Relaxed structures from a DFT study of Na on Ca's site next to O on F's site in CaF2 (Fm-3m)

They can include metastable forms, forms that only their symmetry keeps from distorting, and reference structures, such as a clean host or a free molecule. Many lattices were held, and may come from another functional. Learned potentials proposed many of the starting structures, and made any amorphous part.

A supercell with the defect (23 Ca, 47 F, 1 Na and 1 O atoms, charge +2), relaxed in r2SCAN:
72
Lattice="2.7193 5.4386 8.1578 -5.4386 -2.7193 8.1578 10.8771 -2.7193 2.7193" pbc="T T T"
Ca 2.598 0.104 2.673
F 6.78 -1.317 4.049
F 1.279 -1.231 3.997
F 9.493 -1.372 4.065
F -1.392 -1.34 4.095
F 4.09 1.233 4.065
F 1.309 1.455 4.079
F 4.123 -1.423 4.368
O 4.203 -2.783 5.391
Ca 8.13 -2.724 5.442
Ca -0.04 0.056 5.432
Ca 5.605 0.171 5.417
Ca 2.704 2.683 5.473
F 6.536 -1.378 6.796
F -1.334 -1.335 6.806
F 9.394 -1.337 6.793
F 4.071 1.11 6.79
F 1.32 1.42 6.816
F 1.367 -1.25 6.882
F 6.819 1.396 6.891
Ca -0.003 -2.673 8.189
Ca -2.682 0.026 8.174
Ca 8.144 0.005 8.189
Ca 2.569 0.107 8.224
Ca 5.436 2.744 8.226
Ca 2.69 5.411 8.164
Ca 5.606 -2.839 8.288
F 4.077 -1.37 9.215
F 4.112 -4.096 9.459
F 1.41 -4.05 9.493
F 6.8 -1.394 9.524
F -1.378 -1.338 9.528
F 9.494 -1.316 9.531
F -4.116 -1.231 9.512
F -1.33 1.335 9.542
F 4.031 1.396 9.473
F 9.512 1.384 9.479
F 12.218 1.374 9.513
F 1.287 4.091 9.522
F 4.061 4.132 9.498
F 6.86 -4.154 9.584
F 1.363 -1.347 9.58
F 1.312 1.404 9.564
F 6.796 1.361 9.743
F 6.798 4.106 9.687
Ca 5.292 -0.076 10.735
Ca 2.747 -2.733 10.833
Ca 8.306 2.786 10.755
Ca 0.026 -0.018 10.904
Ca 10.853 0.025 10.878
Ca 2.684 2.763 10.881
F 4.089 -1.405 12.128
F 4.07 1.286 12.13
F 6.804 -1.066 12.217
F 9.374 1.367 12.236
F 1.435 -1.312 12.255
F -1.315 1.26 12.293
F 1.384 1.374 12.286
F 6.747 1.674 12.548
Ca 5.399 -2.674 13.58
Ca 2.758 0.03 13.61
Na 4.662 2.762 13.581
Ca 8.322 -0.15 13.672
Ca 0.056 2.676 13.653
F 4.078 -1.372 14.93
F 6.895 1.47 14.925
F 6.826 -1.284 14.956
F -1.367 1.248 14.979
F 4.026 1.313 15.023
F 9.544 1.293 14.993
F 1.36 1.368 15.051
Ca 5.413 -0.023 16.294

A supercell with the defect (39 Ca, 79 F, 1 Na and 1 O atoms, charge +2), relaxed in r2SCAN:
120
Lattice="-5.4386 8.1578 8.1578 -8.1578 8.1578 -5.4386 -8.1578 -5.4386 8.1578" pbc="T T T"
F -6.828 6.795 -4.085
Ca -8.174 5.453 -2.728
F -6.816 4.095 -1.377
F -4.086 4.099 -1.359
F -9.553 6.798 -1.359
F -6.824 6.804 -1.361
F -9.672 9.521 -1.358
Ca -0.016 -0.004 0.011
Ca -2.687 2.77 -0.023
Ca -10.844 5.419 0.047
Ca -5.453 5.476 -0.036
Ca -8.21 8.123 0.003
Ca -10.873 10.911 0.029
F -4.081 1.428 1.329
F -6.777 3.991 1.328
F -4.029 4.192 1.328
F -12.257 12.229 1.348
F -1.396 1.363 1.357
F -12.243 4.084 1.375
F -9.498 4.092 1.378
F -6.801 6.741 1.37
F -9.513 6.789 1.39
F -12.203 9.518 1.416
F -9.526 9.508 1.358
F -12.186 6.77 1.468
F -6.721 1.31 1.555
O -6.671 -0.063 2.659
Ca -2.76 0.008 2.724
Ca -10.889 2.743 2.728
Ca -5.275 2.907 2.655
Ca -8.163 5.411 2.728
Ca -13.588 10.907 2.716
Ca -13.611 5.406 2.753
Ca -10.84 8.159 2.791
F -6.72 -1.161 4.032
F -14.959 6.812 4.019
F -14.947 9.521 3.975
F -4.08 -1.385 4.142
F -12.23 1.363 4.078
F -4.38 1.361 4.077
F -6.797 3.819 4.076
F -14.982 4.082 4.08
F -12.247 4.083 4.091
F -9.544 4.136 4.118
F -4.046 4.141 4.074
F -6.789 6.698 4.079
F -9.508 6.795 4.1
F -12.237 9.526 4.131
F -9.508 9.523 4.089
F -14.955 12.246 4.075
F -12.254 12.246 4.065
F -15.041 14.977 4.095
F -9.479 1.446 4.158
F -12.246 6.807 4.191
Ca -13.627 2.698 5.414
Ca -16.368 5.446 5.399
Ca -8.127 8.138 5.411
Ca -13.611 8.166 5.436
Ca -16.285 10.853 5.414
Ca -10.877 10.924 5.423
Ca -10.889 0.013 5.457
Ca -8.289 2.823 5.537
Ca -5.43 5.44 5.464
Ca -10.917 5.451 5.47
Ca -5.274 -0.059 5.624
F -6.796 1.361 6.536
F -6.776 -1.387 6.707
F -14.971 6.787 6.716
F -14.939 9.515 6.728
F -9.467 9.558 6.748
F -6.815 -4.092 6.81
F -9.499 -1.337 6.808
F -12.247 1.376 6.799
F -9.543 1.405 6.849
F -15.079 4.044 6.76
F -12.319 4.072 6.787
F -6.842 4.101 6.816
F -17.684 6.799 6.786
F -9.496 6.824 6.786
F -6.797 6.798 6.804
F -17.667 9.532 6.799
F -17.626 12.19 6.835
F -14.968 12.248 6.794
F -9.584 4.14 6.855
F -12.214 9.54 6.91
F -12.234 6.801 7.062
Ca -10.718 8.238 8.018
Ca -8.163 0.013 8.126
Ca -13.767 5.336 8.051
Ca -16.338 8.157 8.121
Ca -13.671 10.922 8.106
Ca -10.917 2.755 8.166
Ca -8.155 5.457 8.172
Ca -19.035 10.866 8.201
F -15.005 6.694 9.41
F -15.025 9.593 9.414
F -9.513 -1.325 9.505
F -9.509 1.384 9.51
F -12.246 1.478 9.522
F -14.971 4.001 9.502
F -9.495 4.071 9.54
F -12.232 4.347 9.515
F -17.692 6.802 9.518
F -9.664 6.817 9.532
F -20.412 9.508 9.522
F -17.687 9.51 9.527
F -12.306 7.103 9.828
Ca -10.84 0.075 10.874
Ca -13.611 2.722 10.881
Ca -16.338 5.406 10.873
Na -14.382 8.15 10.862
Ca -19.039 8.163 10.879
Ca -10.717 5.302 10.953
F -12.236 1.417 12.242
F -14.939 4.013 12.231
F -17.687 6.811 12.227
F -12.215 4.197 12.254
F -15.024 6.701 12.306
Ca -13.671 5.392 13.637
F -14.967 4.081 14.963

A supercell with the defect (23 Ca, 47 F, 1 Na and 1 O atoms, charge +2), relaxed in HSE06:
72
Lattice="2.7193 5.4386 8.1578 -5.4386 -2.7193 8.1578 10.8771 -2.7193 2.7193" pbc="T T T"
Ca 2.563 0.131 2.637
F 1.357 -1.294 4.017
F 6.662 -1.305 4.03
F -1.349 -1.353 4.093
F 9.434 -1.398 4.081
F 4.104 1.199 4.066
F 1.301 1.39 4.072
F 4 -1.227 4.598
O 4.208 -2.451 5.267
Ca 8.126 -2.747 5.444
Ca -0.023 0.021 5.434
Ca 5.686 0.255 5.463
Ca 2.703 2.662 5.466
F 6.534 -1.373 6.774
F 9.397 -1.366 6.797
F -1.335 -1.34 6.809
F 4.085 1.078 6.795
F 1.332 1.401 6.815
F 1.373 -1.275 6.896
F 6.856 1.429 6.931
Ca 5.544 -2.903 8.218
Ca -0.016 -2.672 8.208
Ca 8.166 -0.029 8.184
Ca 2.572 0.094 8.23
Ca 5.435 2.751 8.252
F 4.057 -1.391 9.182
F 9.575 1.346 9.424
F 1.442 -4.05 9.462
F 4.111 -4.099 9.521
F 6.785 -1.432 9.48
F -1.411 -1.338 9.523
F 9.503 -1.339 9.532
F -4.148 -1.222 9.487
F -1.345 1.342 9.548
F 4.042 1.392 9.478
F 12.241 1.359 9.501
F 1.283 4.073 9.522
F 4.05 4.139 9.501
F 6.839 -4.178 9.556
F 1.337 -1.345 9.593
F 1.318 1.393 9.572
F 6.822 1.332 9.737
F 6.802 4.092 9.785
Ca 5.304 -0.116 10.71
Ca 8.393 2.729 10.655
Ca 2.736 -2.74 10.824
Ca 8.173 -2.684 10.875
Ca 0.006 -0.001 10.9
Ca 10.863 0.003 10.877
Ca 2.702 2.748 10.894
Ca 13.55 2.683 10.872
F 4.1 -1.438 12.101
F 4.104 1.245 12.136
F 6.8 -1.039 12.197
F 9.348 1.362 12.215
F 1.458 -1.282 12.253
F -1.323 1.256 12.3
F 1.397 1.378 12.303
F 6.719 2.066 12.413
Ca 5.383 -2.7 13.578
Ca 2.778 0.027 13.609
Ca 8.267 -0.128 13.701
Ca 0.053 2.67 13.657
Na 4.667 2.665 13.659
F 4.086 -1.392 14.895
F 6.831 -1.411 14.928
F 6.903 1.32 14.935
F -1.365 1.214 14.985
F 9.594 1.29 14.97
F 3.967 1.274 15.062
F 1.332 1.38 15.092
Ca 5.498 -0.01 16.226

A supercell with the defect (23 Ca, 47 F, 1 Na and 1 O atoms, charge +2), relaxed in PBEsol:
72
Lattice="2.7193 5.4386 8.1578 -5.4386 -2.7193 8.1578 10.8771 -2.7193 2.7193" pbc="T T T"
Ca 2.594 0.107 2.669
F 6.796 -1.321 4.049
F 1.265 -1.216 3.987
F 9.501 -1.38 4.058
F -1.394 -1.346 4.095
F 4.093 1.227 4.063
F 1.307 1.462 4.079
F 4.14 -1.426 4.358
O 4.203 -2.811 5.375
Ca 8.136 -2.729 5.439
Ca -0.047 0.058 5.43
Ca 5.607 0.164 5.419
Ca 2.704 2.68 5.474
F 6.542 -1.382 6.797
F -1.343 -1.337 6.803
F 9.395 -1.339 6.79
F 4.064 1.095 6.783
F 1.323 1.423 6.817
F 1.336 -1.24 6.9
F 6.818 1.393 6.895
Ca -0.01 -2.676 8.193
Ca -2.679 0.022 8.171
Ca 8.146 0.002 8.186
Ca 2.567 0.107 8.227
Ca 5.437 2.745 8.227
Ca 2.69 5.406 8.158
Ca 5.617 -2.839 8.289
F 4.08 -1.373 9.214
F 4.114 -4.099 9.446
F 1.41 -4.055 9.496
F 6.806 -1.394 9.524
F -1.379 -1.342 9.525
F 9.494 -1.318 9.528
F -4.109 -1.229 9.513
F -1.325 1.329 9.538
F 4.034 1.397 9.47
F 9.513 1.382 9.474
F 12.216 1.371 9.514
F 1.295 4.087 9.521
F 4.062 4.132 9.491
F 6.856 -4.158 9.582
F 1.366 -1.352 9.589
F 1.313 1.397 9.565
F 6.796 1.358 9.744
F 6.8 4.104 9.685
Ca 5.288 -0.081 10.729
Ca 2.749 -2.74 10.833
Ca 8.313 2.784 10.753
Ca 0.028 -0.026 10.905
Ca 10.858 0.022 10.876
Ca 2.683 2.761 10.879
F 4.093 -1.413 12.121
F 4.056 1.274 12.124
F 6.804 -1.073 12.217
F 9.392 1.358 12.229
F 1.432 -1.317 12.261
F -1.316 1.249 12.287
F 1.381 1.374 12.286
F 6.77 1.643 12.525
Ca 5.4 -2.676 13.575
Ca 2.754 0.027 13.609
Na 4.652 2.77 13.586
Ca 8.334 -0.163 13.666
Ca 0.057 2.673 13.651
F 4.078 -1.38 14.923
F 6.901 1.48 14.918
F 6.83 -1.273 14.957
F -1.366 1.242 14.976
F 4.015 1.302 15.033
F 9.546 1.288 14.991
F 1.354 1.368 15.049
Ca 5.406 -0.032 16.294

A supercell with the defect (23 Ca, 47 F, 1 Na and 1 O atoms, charge +2), relaxed in RPBE:
72
Lattice="2.7193 5.4386 8.1578 -5.4386 -2.7193 8.1578 10.8771 -2.7193 2.7193" pbc="T T T"
Ca 2.604 0.101 2.675
F 1.277 -1.224 3.988
F 9.498 -1.38 4.06
F -1.394 -1.347 4.096
F 6.785 -1.323 4.055
F 4.09 1.243 4.063
F 1.306 1.462 4.078
F 4.095 -1.377 4.365
O 4.2 -2.784 5.388
Ca 8.128 -2.728 5.441
Ca -0.037 0.054 5.428
Ca 5.599 0.16 5.422
Ca 2.709 2.675 5.472
F 6.525 -1.379 6.802
F -1.324 -1.339 6.804
F 9.389 -1.341 6.788
F 4.065 1.079 6.782
F 1.322 1.418 6.812
F 1.382 -1.256 6.883
F 6.818 1.395 6.901
Ca 0.005 -2.678 8.188
Ca -2.677 0.021 8.173
Ca 8.139 -0.001 8.187
Ca 2.577 0.095 8.214
Ca 5.444 2.74 8.23
Ca 2.694 5.404 8.162
Ca 5.609 -2.838 8.287
F 4.078 -1.38 9.18
F 1.405 -4.058 9.497
F 4.112 -4.103 9.452
F 6.805 -1.396 9.529
F -1.372 -1.347 9.525
F 9.494 -1.322 9.527
F -4.111 -1.226 9.51
F -1.33 1.33 9.539
F 4.035 1.397 9.465
F 9.507 1.379 9.479
F 12.22 1.367 9.513
F 1.289 4.088 9.522
F 4.063 4.13 9.493
F 6.863 -4.165 9.583
F 1.37 -1.354 9.586
F 1.314 1.396 9.563
F 6.797 4.102 9.689
F 6.794 1.356 9.753
Ca 5.29 -0.08 10.727
Ca 2.749 -2.741 10.83
Ca 8.298 2.783 10.765
Ca 0.031 -0.023 10.905
Ca 10.855 0.021 10.877
Ca 2.687 2.76 10.877
F 4.092 -1.412 12.116
F 4.072 1.276 12.122
F 6.798 -1.063 12.218
F 9.379 1.357 12.231
F 1.435 -1.319 12.261
F -1.314 1.257 12.292
F 1.389 1.372 12.286
F 6.734 1.66 12.523
Ca 5.402 -2.674 13.574
Ca 2.762 0.025 13.609
Na 4.671 2.763 13.574
Ca 8.323 -0.152 13.665
Ca 0.059 2.669 13.652
F 4.075 -1.384 14.924
F 6.874 1.498 14.936
F 6.827 -1.27 14.955
F -1.36 1.232 14.976
F 4.039 1.304 15.023
F 9.541 1.291 14.99
F 1.367 1.364 15.052
Ca 5.407 -0.034 16.297
